DFT results

With DFT-PBEsol, we obtain for the (100) SmZn2Al2 surface (I4/mmm) (film thickness 8.3 Å) (remark: not the ground state) a workfunction of 3.9 eV.